Simulation summary

1. ScAlO3 (R3c), neutral O vacancy, 70-atom cell, from the pure elements: r²SCAN+D3(BJ)-ATM (remark: doubtful: it includes the strain energy of another functional's geometry) energy of formation 7.16 eV
2. TiSi, (110) film, about 7 Å thick, with N for the outermost Si: PBE E$_{vac}$ − E$_F$ 3.41 eV